First-principles data

Task: estimate the BEEF-vdW on rescaled rev-vdW-DF2 geometries result for N absorbed interstitially beneath the Si-terminated (10-11) surface of hexagonal MoSi₂ (the most weakly bound atom of an adsorbed layer of 9.8 N atoms/nm² (7 per cell), with the others left on the surface, most stable site 2.15 to 4.3 Å deep) (remark: the same calculation in rev-vdW-DF2 missed its lab check on pure metals; the layer reconstructs the surface, and other reconstructions may be lower; a whole plane shifted sideways, so it may depend on the slab's size).
Answer: energy relative to N on the surface 2.39 eV